GGA-PBEsol gives Fe2CoB2 (iron cobalt boride) [Immm] (at p = 10 GPa) a mean atomic volume of 8.1 Å³ per atom.